Computed values

When ZnPt3Y4 in Pmm2 is calculated with r2SCAN, the L* is 72, the color coordinate a* is 5, the b* (CIELAB color) is -2 and the CIELAB chroma is 5.
We ran r2SCAN on Hf2CBi in P63/mmc and found that its plasma energy is 5.70 eV, its RMS Fermi velocity is 7.44 ×10⁵ m/s, its ρ_0λ product is 11.6 ×10⁻¹⁶ Ω m², its lowest Drude plasma frequency is 3.47 eV, its Drude plasma energy (maximum over directions) is 6.54 eV and its figure of merit ρλ along the optimal transport axis is 8.72 ×10⁻¹⁶ Ω m².
We ran r2SCAN + SOC on CsGe in I41/acd and found that its valence-band spin-splitting energy is 0.00 meV, its spin-splitting coefficient α_VB is 0.00 eV Å, its spin splitting Δ_CB is 0.00 meV and its k-linear conduction-band spin-splitting coefficient is 0.00 eV Å.
We ran r2SCAN+rVV10 on C18H36B20Cu2 in P-1 and found that its mean Bader basin volume V_Bader of Cu is 15.6 Å³, its mean Bader basin volume V_Bader of B is 5.9 Å³, its mean Bader basin volume V_Bader of C is 10.6 Å³ and its mean Bader basin volume V_Bader of H is 9.2 Å³.
When CoGeOS in P21/m is calculated with r2SCAN+rVV10 (remark: elastically unstable), the single-crystal elastic constant C46 is 1.6 GPa.
We ran r2SCAN+rVV10 on Hg2SrCl6 in C2/m and found that its V/N is 28.9 Å³ per atom.
We ran r2SCAN+rVV10 on K3Tm2BiTe6 in C2/m and found that its V/N is 34.9 Å³ per atom.
When C13H11BrO2 in P21 is calculated with r2SCAN+rVV10 shifted to the HSE06 gap, the refractive index along the b axis at 589 nm is 1.60, the refractive index at 589 nm in a direction 14° from the a axis is 1.92 and the index of refraction at 589 nm for light polarized 17° from the c-axis is 2.34.
We ran r2SCAN on GaCuPtRh in F-43m and found that its λ_dip (reflectance) is 670 nm and its dip reflectivity R_dip is 53 %.
When AgRbSbCl6 in P312 is calculated with r2SCAN+rVV10, the number of 5p electrons per antimony atom in filled states is 2.0, the number of 3p electrons per chlorine atom in filled states is 5.5 and the chlorine 3p band centre (filled states only, valence band top at zero) is -2.83 eV.
When Zr5Ag in P4/mmm is calculated with r2SCAN, the ⟨q_Bader⟩(Zr) is 0.23 e and the ⟨q_Bader⟩(Ag) is -1.16 e.
When HfSc3Ag3Se8 in R-3m is calculated with r2SCAN, the electron band mass is 0.98 m_0.
When RbTl2ScBr6 in R-3 is calculated with r2SCAN+rVV10 shifted to the HSE06 gap, the absorption threshold for vertical transitions at α = 1 μm⁻¹ is 4.24 eV, the calculated offset of the absorption onset above the band gap is 0.04 eV, the absorption threshold for vertical transitions at α = 10 μm⁻¹ is 4.43 eV, the direct contribution to the absorption coefficient at 589 nm is 0.00 per μm and the ideal solar conversion efficiency of a 0.5 micron thick PV cell without phonon-assisted absorption is 0.0 %.
We ran r2SCAN on Al8LaCa3 in P3m1 and found that its ⟨q_Bader⟩(Ca) is 1.27 e, its ⟨q_Bader⟩(La) is 1.07 e and its ⟨q_Bader⟩(Al) is -0.61 e.
Experimentally, BaSO4 (barite, Pnma) has a bulk modulus of 55 GPa (single crystal, 298 K, adiabatic). We ran r2SCAN on BaSO4 (barium sulphate) in P21/c and found that its pressure derivative of the band gap is 99.7 meV/GPa, its calculated volume deformation potential of the band gap a_V is -5.67 eV, its calculated direct-gap volume deformation potential a_V is -6.05 eV and its K is 56.9 GPa.
We ran r2SCAN on LaLuNi2Al4 in Amm2 and found that its interband contribution to ε_2 at 0.5 eV is 45, its interband contribution to ε_2 at 0.75 eV is 23, its interband contribution to ε_2 at 1 eV is 29, its interband contribution to ε_2 at 1.25 eV is 31, its interband contribution to ε_2 at 1.5 eV is 27 and its interband contribution to ε_2 at 2 eV is 22.
When HfMgLa2 in P4/mmm is calculated with r2SCAN, the N(E_F) including spin-orbit coupling is 0.97 per eV per atom and the E_coh (SOC) is 3.76 eV/atom.
When CuBa2SbO6 in I4/mmm is calculated with r2SCAN, the ⟨q_Bader⟩(Ba) is 1.60 e, the ⟨q_Bader⟩(Cu) is 1.35 e, the ⟨q_Bader⟩(Sb) is 2.98 e and the ⟨q_Bader⟩(O) is -1.26 e.
We ran r2SCAN on Ru6TiSc5 in Cmmm and found that its Sc 3d partial density of states at the Fermi level per eV per Sc atom is 0.45, its Ti 3d partial density of states at the Fermi level per eV per Ti atom is 0.67 and its Ru 4d partial density of states at the Fermi level per eV per Ru atom is 0.63.
We ran r2SCAN on RhScAs in Pnma and found that its ⟨q_Bader⟩(Sc) is 1.59 e, its ⟨q_Bader⟩(Rh) is -0.73 e and its ⟨q_Bader⟩(As) is -0.86 e.
When PtRhW in Imm2 is calculated with r2SCAN, the ρλ along the worst axis is 21.8 ×10⁻¹⁶ Ω m².
When TaCrCuO6 in P42nm is calculated with r2SCAN+U, the copper site moment is 0.97 μB and the chromium site moment is -1.65 μB.
When Ta4Ti3Ba2O18 in P21/c is calculated with HSE06, the calculated E_g is 4.56 eV.
We ran r2SCAN on Ru2MgP2 in I4/mmm and found that its real dielectric function ε_1(633 nm) is 7.1 and its imaginary part of the relative permittivity at 633 nm is 12.